DFT results

Compound	Symmetry	System	Method	Remark	Result
In2Ga2Al2AsSb5	P1	-	PBEsol	-	computed band gap 0.20 eV
Ba2AuP	R-3m	(11-20) surface, 4.6 Å film	WC	doubtful: it includes the strain energy of another functional's geometry	surface energy 0.48 J/m2
BaNiO2	Cmcm	Ir_Ni, 12.5% Ir	vdW-DF	-	net spin moment of the cell 0.998 μB; largest spin moment on one atom 0.353 μB
ScTi3	Pmmn	-	r2SCAN	-	density of states within about 0.2 eV of the Fermi level 0.954 states/eV per atom